Calculated properties

| Crystal | Case | Method | Remark | Result |
|---|---|---|---|---|
| adsorbate-free β-Si3N4(0001) | F atom (bonded to C, and to Si of the surface) of intact adsorbed CHF3, coverage 0.67 × 10¹⁴ cm⁻² | r2SCAN+rVV10 | the surface is metastable, as it has a lower form; at best metastable, as a reacted form is lower | bond distance R(F–C) 1.57 angstrom; fluorine–silicon bond distance to the surface 1.80 angstrom; Δz above the uppermost heavy atom of the adsorbate-free surface 1.2 angstrom |
| F-terminated m-HfO2(-111) (18.3 F nm⁻²) | F atom (bonded to C, and to Hf of the surface) of intact adsorbed CHF3, coverage 0.76 × 10¹⁴ cm⁻² | r2SCAN+rVV10 | the surface is metastable, as it has a lower form | bond distance R(F–C) 1.39 angstrom; fluorine–hafnium bond distance to the surface 2.60 angstrom; Δz above the uppermost heavy atom of the adsorbate-free surface 0.3 angstrom |